Relaxed structures from a DFT study of these cases:
- C on O's site with added H near the interface of amorphous HfO2 on amorphous InGa3Zn2O8
- C on O's site near the interface of amorphous HfO2 on amorphous InGa3Zn2O8

They can include metastable forms and reference structures, such as a clean host or a free molecule. Learned potentials proposed many of the starting structures, and made any amorphous part.

A periodic cell (CGa30HHf40In10O159Zn20, charge +3), relaxed in r2SCAN:
261
Lattice="11 0 0 0 11 0 0 0 25.96" pbc="T T T"
Ga 0.893 4.842 0.211
O 0.621 1.29 0.39
Ga 1.85 9.303 0.554
O 4.545 5.705 0.7
O 0.663 7.916 0.739
O 4.332 10.961 0.673
O 10.268 5.798 0.94
O 3.508 8.429 0.923
Zn 4.78 1.879 0.982
In 9.746 2.407 1.112
O 7.659 9.928 1.331
Zn 7.274 0.829 1.721
O 1.849 5.481 1.712
O 7.226 5.846 1.658
Zn 7.113 7.935 1.805
In 9.764 9.82 1.848
O 1.015 10.301 1.911
Zn 5.748 4.554 2.041
Ga 1.41 1.263 2.124
O 6.227 2.595 2.142
Ga 4.537 9.744 2.112
O 3.167 1.996 2.165
Ga 0.513 6.754 2.275
O 9.104 7.779 2.307
O 0.61 3.013 2.391
O 9.326 0.833 2.492
Ga 8.909 5.546 2.516
In 3.481 6.743 2.471
O 8.895 3.676 2.567
Zn 2.654 3.811 2.7
O 5.271 8.037 2.865
O 5.787 0.028 3.013
O 1.702 7.831 3.186
O 4.286 4.87 3.361
O 3.344 10.136 3.458
Zn 7.549 2.824 3.632
O 10.584 5.766 3.562
Zn 4.072 0.982 3.68
Ga 1.495 9.651 3.702
Ga 0.202 4.047 3.899
O 1.182 0.723 4.029
O 10.329 9.619 4.015
O 8.13 6.037 4.246
In 10.101 0.778 4.505
In 9.106 7.897 4.464
Ga 6.777 10.604 4.481
O 1.936 4.272 4.578
Ga 5.528 7.816 4.71
O 7.152 8.841 4.694
O 3.519 6.869 4.854
O 8.047 0.927 4.957
O 10.282 2.915 5.025
O 6.656 3.494 5.15
Ga 3.534 5.008 5.147
O 3.71 1.913 5.264
Ga 7.236 5.152 5.547
O 1.672 9.4 5.585
O 5.905 6.385 5.77
O 5.915 0.186 6.005
In 1.94 1.133 5.986
Ga 2.816 8.079 6.02
Zn 5.119 2.786 6.164
O 4.625 8.657 6.343
O 9.776 7.863 6.436
O 10.846 0.306 6.569
Zn 0.02 9.312 6.625
Ga 7.503 1.042 6.779
Ga 10.51 3.31 6.793
O 4.135 4.44 6.832
Ga 4.801 10.327 7.144
O 10.532 5.097 7.153
O 1.147 2.601 7.286
O 7.966 5.157 7.267
O 3.107 0.004 7.439
Zn 5.631 7.208 7.454
O 6.33 2.215 7.628
O 9.147 2.259 7.589
Ga 9.155 6.565 7.579
O 2.071 7.511 7.617
Zn 1.029 5.901 7.798
O 8.367 10.713 7.825
Ga 9.984 0.576 8.254
O 7.411 7.586 8.268
In 7.736 3.541 8.623
Ga 4.291 4.627 8.708
O 0.394 9.827 8.675
O 5.838 10.281 8.656
Zn 1.944 2.484 8.946
Ga 7.496 9.36 8.862
Ga 2.223 10.272 8.883
O 4.574 6.627 9.015
O 10.246 6.895 9.134
O 2.348 5.387 9.174
Zn 5.576 1.367 9.26
O 3.862 2.882 9.386
Ga 2.811 7.347 9.371
O 6.083 4.602 9.49
O 3.465 9.101 9.573
O 2.044 0.697 9.989
Ga 10.734 8.644 9.985
O 9.941 1.023 10.109
O 7.202 2.068 10.148
In 6.482 6.549 10.144
O 8.957 9.299 10.148
O 8.991 4.139 10.355
Ga 9.681 5.863 10.602
O 1.344 7.785 10.625
O 6.41 8.662 10.611
O 1.198 3.03 10.667
Ga 4.832 9.68 10.765
O 4.946 0.492 10.868
Ga 1.864 4.765 10.864
Ga 8.312 0.913 11.052
Zn 0.571 0.457 11.174
O 8.284 6.827 11.203
In 3.425 1.805 11.271
Zn 7.328 3.574 11.51
O 0.137 5.284 11.573
Ga 7.999 8.759 11.722
In 10.334 3.1 11.825
O 0.125 9.672 11.894
H 5.055 3.609 12.011
O 5.878 6.005 12.301
O 7.835 10.636 12.275
O 4.354 8.994 12.43
O 8.271 2.121 12.539
Ga 1.129 8.148 12.544
O 4.407 3.205 12.609
C 6.581 5.001 12.68
O 0.06 1.42 12.845
Ga 3.097 4.72 12.833
O 2.754 0.752 12.917
O 2.103 6.54 13.099
O 10.541 7.413 13.268
Zn 5.697 7.905 13.323
O 7.562 8.25 13.423
O 1.558 3.74 13.522
Zn 10.378 10.551 13.472
O 9.735 4.166 13.585
Hf 0.232 5.554 13.739
Zn 3.433 10.082 13.7
O 6.803 4.849 13.944
Hf 7.501 0.864 14.113
Hf 1.681 1.81 14.212
O 1.936 8.745 14.237
O 3.995 5.26 14.409
Zn 8.92 7.606 14.535
O 9.021 10.787 14.842
O 5.925 2.079 14.883
Hf 3.034 7.072 14.911
O 0.608 0.072 15.034
O 4.898 7.915 15.081
O 6.149 10.577 15.173
O 8.603 2.226 15.321
Hf 5.128 3.875 15.327
Hf 8.637 4.23 15.334
O 9.759 5.979 15.272
O 3.376 2.467 15.361
O 1.416 5.782 15.447
O 3.17 10.687 15.55
O 0.711 2.42 15.986
Hf 4.734 0.785 16.215
Hf 10.1 1.099 16.164
O 7.845 7.768 16.294
Hf 1.386 9.596 16.302
O 6.887 4.677 16.39
Hf 6.165 8.948 16.424
O 2.641 7.913 16.699
O 10.828 8.004 16.666
Hf 0.088 5.979 16.919
O 9.845 4.274 17.011
Hf 2.297 3.017 17.178
O 4.396 3.933 17.174
O 10.424 10.443 17.349
O 6.108 1.381 17.641
O 4.915 10.002 17.672
O 5.427 7.458 17.759
Hf 9.162 8.641 17.75
O 3.598 1.622 17.876
O 1.611 4.742 17.939
Hf 6.78 6.04 17.912
O 7.568 9.883 17.87
O 9.595 1.758 18.006
O 2.173 10.131 18.009
Hf 3.548 8.301 18.497
O 1.23 2.043 18.643
O 8.37 6.938 18.735
Hf 5.307 2.903 18.838
Hf 10.423 3.484 18.911
O 10.748 5.889 18.931
O 6.002 4.884 19.244
O 1.629 7.758 19.208
Hf 6.526 0.128 19.306
Hf 10.104 0.255 19.336
Hf 2.752 0.547 19.43
O 3.693 6.417 19.52
O 10.097 9.002 19.494
O 8.838 4.361 19.834
O 6.98 2.226 19.858
Hf 1.698 5.79 19.874
O 4.743 1.029 20.036
O 3.437 9.579 20.141
O 0.861 10.915 20.29
O 8.355 10.94 20.268
O 4.179 3.475 20.404
O 10.005 2.022 20.482
O 0.698 4.013 20.467
Hf 9.447 6.256 20.477
Hf 0.889 8.891 20.699
O 6.214 9.747 20.912
Hf 4.635 5.363 21.115
O 2.465 1.66 21.205
O 0.291 6.859 21.301
Hf 7.776 3.319 21.361
O 8.228 7.609 21.375
Hf 0.639 2.276 21.606
O 2.608 5.664 21.698
O 6.577 4.909 21.805
O 5.303 7.185 21.933
Hf 4.459 9.105 21.907
Hf 8.142 9.588 21.85
O 10.3 9.531 21.999
Hf 4.296 2.07 22.063
O 9.013 5.256 22.238
O 2.322 8.475 22.16
O 6.307 2.212 22.518
O 4.319 0.011 22.558
O 4.229 4.03 22.876
Hf 7.185 6.607 22.875
O 8.769 2.713 23.038
Hf 1.66 6.782 23.109
O 0.519 3.455 23.197
O 0.479 0.916 23.268
O 7.177 8.651 23.457
O 8.679 10.7 23.545
Hf 10.687 10.166 23.843
Hf 9.669 4.343 23.951
O 0.323 8.205 23.972
O 4.325 8.927 24.037
O 3.218 1.736 24.062
Hf 7.157 2.152 24.436
O 5.833 5.937 24.416
O 3.14 6.364 24.389
O 0.337 5.774 24.5
O 8.608 6.398 24.51
Hf 3.947 10.866 24.588
O 6.1 0.282 24.699
Hf 1.304 2.177 24.709
Hf 4.164 4.455 24.802
O 1.946 10.273 24.968
O 8.056 3.873 25.133
Hf 7.494 9.912 25.168
O 5.444 2.983 25.393
Hf 10.205 7.328 25.405
Hf 4.67 7.436 25.365
O 2.359 3.825 25.506
O 10.708 3.474 25.567
O 9.611 9.358 25.566
Zn 7.247 5.496 25.757
O 8.246 1.218 25.912
O 6.384 8.272 25.936

A periodic cell (CGa30HHf40In10O159Zn20, charge +3), relaxed in r2SCAN:
261
Lattice="11 0 0 0 11 0 0 0 25.96" pbc="T T T"
Ga 0.898 4.834 0.222
O 0.63 1.297 0.394
Ga 1.859 9.312 0.573
O 4.552 5.705 0.694
O 0.674 7.922 0.722
O 4.337 10.965 0.666
O 10.278 5.802 0.931
O 3.521 8.437 0.921
Zn 4.787 1.879 0.998
In 9.74 2.427 1.112
O 7.678 9.934 1.331
Zn 7.284 0.839 1.723
O 1.862 5.498 1.707
O 7.246 5.873 1.663
Zn 7.134 7.956 1.818
In 9.782 9.844 1.855
O 1.024 10.322 1.923
Zn 5.771 4.572 2.048
Ga 1.415 1.288 2.133
O 6.245 2.616 2.128
Ga 4.555 9.763 2.116
O 3.174 2.01 2.168
Ga 0.521 6.777 2.267
O 9.141 7.804 2.317
O 0.613 3.039 2.383
O 9.338 0.858 2.486
Ga 8.921 5.567 2.54
In 3.49 6.772 2.482
O 8.899 3.697 2.57
Zn 2.677 3.83 2.692
O 5.293 8.064 2.864
O 5.795 0.057 3.006
O 1.706 7.865 3.164
O 4.302 4.891 3.342
O 3.354 10.157 3.455
Zn 7.553 2.841 3.635
O 10.603 5.786 3.555
Zn 4.057 0.993 3.707
Ga 1.504 9.683 3.72
Ga 0.229 4.078 3.896
O 10.338 9.684 4.027
O 1.201 0.777 4.051
O 8.155 6.079 4.261
In 10.118 0.839 4.514
In 9.129 7.944 4.473
Ga 6.794 10.656 4.48
O 1.961 4.292 4.573
Ga 5.555 7.857 4.716
O 7.174 8.893 4.685
O 3.541 6.9 4.82
O 8.052 1.01 4.92
O 10.312 2.982 5.054
O 6.669 3.55 5.139
Ga 3.565 5.045 5.124
O 3.711 1.992 5.252
Ga 7.276 5.191 5.581
O 1.677 9.393 5.58
O 5.92 6.413 5.765
O 5.913 0.283 5.972
In 1.916 1.333 6.019
Ga 2.85 8.104 6.003
Zn 5.135 2.843 6.156
O 4.646 8.715 6.301
O 9.855 7.925 6.408
O 10.869 0.43 6.6
Zn 0.03 9.424 6.603
Ga 7.507 1.178 6.743
Ga 10.466 3.448 6.822
O 4.131 4.491 6.808
Ga 4.772 10.403 7.072
O 10.61 5.226 7.197
O 8.039 5.191 7.284
O 3.082 0.079 7.389
O 1.117 2.769 7.354
Zn 5.763 7.235 7.465
O 6.346 2.313 7.624
O 9.122 2.368 7.582
Ga 9.186 6.666 7.568
O 2.19 7.47 7.61
Zn 1.217 5.838 7.792
O 8.352 10.84 7.772
O 7.526 7.711 8.121
Ga 9.934 0.738 8.269
O 0.422 9.838 8.607
O 5.773 10.338 8.61
In 7.714 3.6 8.743
Ga 4.317 4.563 8.681
Ga 7.445 9.445 8.759
Ga 2.189 10.447 8.863
Zn 1.943 2.772 9.013
O 4.69 6.809 9.02
Zn 5.521 1.405 9.217
O 3.924 2.791 9.245
O 2.56 5.313 9.216
O 10.311 7.015 9.162
Ga 2.984 7.461 9.312
O 6.027 4.663 9.482
O 3.34 9.262 9.673
Ga 10.533 8.774 9.821
O 1.86 0.888 9.92
O 8.849 9.47 10.027
O 9.221 4.118 10.138
O 9.925 1.169 10.176
O 7.122 2.09 10.191
In 6.314 6.532 10.387
Ga 9.619 5.864 10.496
O 6.423 8.73 10.545
O 1.744 7.26 10.728
Ga 4.851 9.74 10.746
O 4.913 0.542 10.877
O 1.564 3.364 10.864
Ga 1.793 5.303 10.95
O 8.28 6.918 11.048
Ga 8.252 1.025 11.164
In 3.346 1.839 11.231
Zn 0.612 0.326 11.274
O 0.173 9.426 11.498
In 10.495 3.071 11.601
O 0.006 5.286 11.562
Ga 8.007 8.777 11.637
Zn 6.393 3.285 11.787
Ga 1.116 8.054 12.331
O 8.27 10.57 12.335
O 4.343 3.207 12.411
O 5.788 6.013 12.41
O 4.555 9.038 12.432
H 7.756 5.433 12.521
O 2.497 0.536 12.699
O 7.631 1.959 12.706
C 6.776 5.005 12.723
O 10.861 1.321 12.803
O 2.301 5.734 12.772
O 10.706 7.279 13.243
Ga 3.112 4.128 13.347
Zn 5.775 7.787 13.307
O 7.651 8.245 13.375
Zn 9.949 10.599 13.423
O 9.722 3.979 13.508
O 1.441 3.394 13.642
Zn 3.414 9.997 13.57
Hf 0.214 5.351 13.671
O 2.146 8.41 13.824
O 6.833 4.736 14.156
Hf 7.287 0.831 14.297
Hf 1.599 1.395 14.288
Zn 8.931 7.53 14.515
O 3.979 5.072 14.702
Hf 3.084 6.947 14.842
O 0.327 10.771 14.908
O 5.741 1.988 15.045
O 4.918 7.762 15.066
O 5.881 10.47 15.132
O 8.752 10.691 15.062
Hf 8.601 4.179 15.218
O 9.756 5.895 15.181
O 1.399 5.757 15.323
O 8.461 2.183 15.389
O 3.201 2.269 15.394
O 2.848 10.689 15.376
Hf 5.324 3.871 15.507
O 0.616 2.117 16.02
Hf 9.922 0.993 16.201
Hf 4.539 0.668 16.26
O 7.831 7.706 16.296
Hf 6.112 8.862 16.392
Hf 1.244 9.508 16.352
O 6.961 4.579 16.584
O 2.583 7.875 16.57
O 10.754 7.935 16.647
O 9.891 4.2 16.946
Hf 0.082 5.895 16.858
Hf 2.193 2.874 17.164
O 4.366 3.777 17.251
O 10.374 10.377 17.395
O 4.683 9.85 17.483
O 5.974 1.231 17.676
O 5.396 7.389 17.751
Hf 9.088 8.603 17.758
O 3.474 1.512 17.93
O 1.587 4.668 17.861
O 7.441 9.797 17.909
O 9.469 1.686 18.036
Hf 6.766 5.989 18.011
O 2.06 10.081 18.002
Hf 3.501 8.229 18.435
O 1.086 1.967 18.673
O 8.332 6.935 18.788
Hf 5.252 2.821 18.879
Hf 10.356 3.438 18.874
O 10.72 5.851 18.876
O 1.597 7.705 19.16
O 5.936 4.838 19.314
Hf 6.552 0.118 19.376
Hf 10.124 0.234 19.362
Hf 2.726 0.45 19.502
O 3.657 6.357 19.488
O 10.072 8.957 19.498
O 6.976 2.181 19.848
O 8.775 4.338 19.786
Hf 1.679 5.735 19.834
O 4.725 0.98 20.069
O 3.478 9.514 20.074
O 0.86 10.845 20.341
O 8.378 10.9 20.288
O 4.139 3.421 20.437
O 0.641 3.996 20.429
O 9.955 2.004 20.511
Hf 9.445 6.205 20.466
Hf 0.834 8.809 20.685
O 6.221 9.725 20.94
Hf 4.62 5.317 21.114
O 2.437 1.636 21.203
O 0.28 6.808 21.28
Hf 7.774 3.287 21.369
O 8.245 7.559 21.395
Hf 0.613 2.277 21.598
O 2.581 5.618 21.67
O 6.567 4.87 21.829
O 5.295 7.149 21.917
Hf 4.447 9.061 21.899
Hf 8.151 9.54 21.872
O 10.295 9.479 22.008
Hf 4.273 2.043 22.092
O 2.326 8.429 22.11
O 9.015 5.181 22.205
O 6.293 2.183 22.506
O 4.276 10.972 22.544
O 4.221 4.016 22.889
Hf 7.177 6.571 22.876
O 8.749 2.691 23.058
Hf 1.673 6.744 23.102
O 0.513 3.449 23.186
O 0.466 0.908 23.267
O 7.182 8.616 23.468
O 8.688 10.672 23.541
Hf 10.701 10.146 23.841
Hf 9.662 4.333 23.958
O 0.351 8.185 23.959
O 4.322 8.901 24.025
O 3.216 1.712 24.056
Hf 7.146 2.139 24.441
O 5.847 5.928 24.427
O 3.156 6.354 24.374
O 0.348 5.756 24.493
O 8.633 6.36 24.483
Hf 3.945 10.84 24.586
O 6.098 0.26 24.676
Hf 1.302 2.166 24.706
Hf 4.168 4.45 24.816
O 1.943 10.265 24.971
O 8.057 3.858 25.154
Hf 7.503 9.907 25.17
O 5.439 2.966 25.387
Hf 10.223 7.318 25.393
Hf 4.682 7.43 25.377
O 2.36 3.815 25.505
O 10.712 3.468 25.561
O 9.624 9.345 25.556
Zn 7.268 5.492 25.768
O 8.241 1.202 25.902
O 6.389 8.277 25.943

A periodic cell (CGa30HHf40In10O159Zn20, charge +4, net moment 1 μB), relaxed in r2SCAN:
261
Lattice="11 0 0 0 11 0 0 0 25.96" pbc="T T T"
Ga 0.908 4.851 0.213
O 0.63 1.291 0.388
Ga 1.864 9.313 0.56
O 4.559 5.716 0.698
O 0.679 7.924 0.74
O 4.349 10.963 0.671
O 10.282 5.808 0.935
O 3.522 8.439 0.926
Zn 4.795 1.881 0.984
In 9.76 2.41 1.112
O 7.68 9.934 1.337
Zn 7.289 0.834 1.73
O 1.862 5.486 1.714
O 7.241 5.856 1.659
Zn 7.129 7.944 1.807
In 9.782 9.824 1.858
O 1.029 10.307 1.921
Zn 5.768 4.561 2.045
Ga 1.423 1.265 2.125
O 6.241 2.599 2.142
Ga 4.551 9.75 2.117
O 3.179 1.996 2.164
Ga 0.527 6.763 2.277
O 9.123 7.786 2.313
O 0.623 3.011 2.39
O 9.342 0.838 2.496
Ga 8.925 5.553 2.515
In 3.495 6.747 2.472
O 8.91 3.682 2.563
Zn 2.669 3.812 2.697
O 5.285 8.04 2.866
O 5.803 0.031 3.017
O 1.719 7.837 3.187
O 4.3 4.868 3.357
O 3.361 10.143 3.467
Zn 7.564 2.832 3.628
O 10.599 5.77 3.561
Zn 4.091 0.991 3.681
Ga 1.515 9.654 3.714
Ga 0.216 4.051 3.893
O 1.197 0.727 4.04
O 10.342 9.624 4.035
O 8.147 6.037 4.246
In 10.117 0.785 4.509
In 9.118 7.897 4.47
Ga 6.792 10.601 4.484
O 1.948 4.27 4.58
Ga 5.543 7.809 4.709
O 7.164 8.838 4.702
O 3.54 6.865 4.848
O 8.063 0.923 4.961
O 10.287 2.928 5.023
Ga 3.549 5.005 5.143
O 6.678 3.491 5.154
O 3.73 1.934 5.259
Ga 7.257 5.15 5.547
O 1.683 9.379 5.597
O 5.923 6.378 5.771
O 5.931 0.183 6.011
In 1.961 1.165 5.983
Ga 2.831 8.062 6.02
Zn 5.137 2.799 6.164
O 9.787 7.855 6.446
O 4.637 8.646 6.352
O 10.872 0.318 6.585
Zn 0.016 9.321 6.605
Ga 7.515 1.048 6.774
Ga 10.513 3.32 6.788
O 4.141 4.454 6.842
Ga 4.81 10.32 7.137
O 10.555 5.091 7.216
O 1.161 2.637 7.275
O 7.991 5.148 7.267
O 3.121 0.01 7.423
Zn 5.656 7.203 7.453
O 6.346 2.222 7.628
O 9.164 2.258 7.593
Ga 9.169 6.562 7.59
O 2.119 7.463 7.627
Zn 1.06 5.893 7.832
O 8.373 10.722 7.834
Ga 9.996 0.579 8.258
O 7.428 7.573 8.279
In 7.765 3.534 8.63
Ga 4.342 4.62 8.71
O 0.397 9.792 8.667
O 5.835 10.263 8.665
Ga 2.213 10.277 8.847
Zn 1.936 2.528 8.933
Ga 7.508 9.354 8.851
O 4.602 6.622 9.024
Zn 5.58 1.362 9.241
O 10.247 6.883 9.166
O 3.865 2.887 9.342
O 2.38 5.412 9.293
Ga 2.851 7.361 9.38
O 6.118 4.595 9.505
O 3.454 9.121 9.576
O 1.99 0.712 9.931
Ga 10.731 8.632 9.986
O 9.962 1.036 10.123
O 7.2 2.049 10.139
O 8.956 9.298 10.137
In 6.487 6.543 10.168
O 8.995 4.105 10.377
Ga 9.648 5.831 10.602
O 1.36 7.749 10.635
O 6.427 8.659 10.613
O 1.304 3.034 10.742
Ga 4.857 9.694 10.73
O 4.94 0.509 10.859
Ga 1.779 4.808 10.917
Ga 8.318 0.909 11.037
Zn 0.593 0.41 11.195
In 3.383 1.814 11.191
O 8.287 6.819 11.233
Zn 7.175 3.534 11.504
O 0.098 5.243 11.6
Ga 8.013 8.753 11.715
In 10.299 3.037 11.854
O 0.081 9.625 11.87
O 5.866 5.994 12.334
O 7.899 10.629 12.28
O 4.401 8.984 12.397
O 8.238 2.117 12.535
O 4.37 3.205 12.513
Ga 1.129 8.115 12.499
C 6.563 4.983 12.714
O 2.737 0.707 12.816
O 0.053 1.364 12.863
O 2.195 6.333 13.006
Ga 3.096 4.535 13.086
H 4.744 2.642 13.226
O 10.604 7.355 13.275
Zn 5.724 7.876 13.294
O 7.588 8.265 13.432
Zn 10.25 10.527 13.421
O 1.544 3.631 13.563
O 9.748 4.114 13.624
Zn 3.44 10.056 13.629
Hf 0.233 5.492 13.754
O 6.813 4.86 13.983
Hf 7.466 0.877 14.097
O 1.991 8.663 14.116
Hf 1.72 1.587 14.283
O 4.042 5.22 14.541
Zn 8.924 7.587 14.541
O 5.831 2.125 14.764
Hf 3.055 7.064 14.888
O 8.942 10.785 14.858
O 0.497 10.969 15
O 4.901 7.907 15.051
O 6.081 10.605 15.129
O 8.528 2.228 15.338
Hf 8.633 4.233 15.341
O 9.759 5.975 15.268
O 3.366 2.48 15.392
O 1.421 5.799 15.429
O 2.993 10.846 15.414
Hf 5.191 3.909 15.49
O 0.697 2.325 15.99
Hf 4.675 0.765 16.217
Hf 10.04 1.09 16.159
O 7.846 7.77 16.304
Hf 1.313 9.576 16.324
Hf 6.158 8.959 16.381
O 6.906 4.686 16.464
O 2.624 7.935 16.644
O 10.803 8.008 16.669
Hf 0.088 5.978 16.921
O 9.867 4.262 16.995
Hf 2.257 2.988 17.19
O 4.359 3.942 17.267
O 10.392 10.444 17.348
O 4.789 9.992 17.487
O 6.065 1.398 17.611
O 5.425 7.49 17.752
Hf 9.129 8.664 17.764
O 3.561 1.606 17.89
O 1.588 4.732 17.924
O 7.504 9.889 17.873
O 9.567 1.758 18.005
Hf 6.776 6.075 17.969
O 2.124 10.146 17.987
Hf 3.53 8.298 18.472
O 1.182 2.026 18.658
O 8.36 6.973 18.769
Hf 5.293 2.904 18.875
Hf 10.411 3.489 18.915
O 10.74 5.904 18.923
O 1.624 7.769 19.19
Hf 6.579 0.182 19.344
Hf 10.148 0.279 19.337
O 5.99 4.904 19.279
Hf 2.763 0.532 19.454
O 3.687 6.422 19.504
O 10.097 9.026 19.491
O 7.003 2.242 19.846
O 8.824 4.375 19.821
Hf 1.7 5.798 19.872
O 4.765 1.042 20.03
O 3.505 9.589 20.085
O 0.888 10.903 20.311
O 8.397 10.961 20.27
O 4.177 3.483 20.432
O 10.014 2.038 20.49
O 0.695 4.03 20.46
Hf 9.453 6.256 20.49
Hf 0.864 8.88 20.707
O 6.246 9.789 20.911
Hf 4.641 5.376 21.126
O 2.478 1.673 21.195
O 0.296 6.862 21.299
Hf 7.786 3.341 21.379
O 8.253 7.617 21.392
Hf 0.653 2.294 21.61
O 2.612 5.677 21.693
O 6.581 4.922 21.823
O 5.319 7.204 21.919
Hf 4.477 9.118 21.896
Hf 8.163 9.601 21.864
O 10.311 9.532 22.01
Hf 4.298 2.089 22.093
O 2.345 8.485 22.122
O 9.021 5.24 22.23
O 4.321 0.02 22.549
O 6.316 2.226 22.51
O 4.237 4.051 22.89
Hf 7.194 6.622 22.886
O 8.777 2.722 23.047
Hf 1.684 6.797 23.116
O 0.533 3.467 23.198
O 0.496 0.927 23.265
O 7.19 8.667 23.459
O 8.7 10.713 23.55
Hf 10.71 10.179 23.854
Hf 9.682 4.353 23.962
O 0.354 8.219 23.971
O 4.337 8.933 24.026
O 3.232 1.743 24.058
Hf 7.167 2.16 24.442
O 5.849 5.955 24.421
O 3.157 6.379 24.39
O 0.356 5.784 24.495
O 8.63 6.401 24.503
Hf 3.961 10.869 24.588
O 6.11 0.29 24.689
Hf 1.317 2.186 24.713
Hf 4.179 4.47 24.821
O 1.959 10.282 24.971
O 8.071 3.879 25.145
Hf 7.512 9.93 25.175
O 5.456 2.99 25.394
Hf 10.227 7.338 25.403
Hf 4.686 7.455 25.371
O 2.373 3.832 25.509
O 10.724 3.48 25.568
O 9.63 9.365 25.566
Zn 7.265 5.506 25.76
O 8.253 1.218 25.912
O 6.4 8.289 25.937
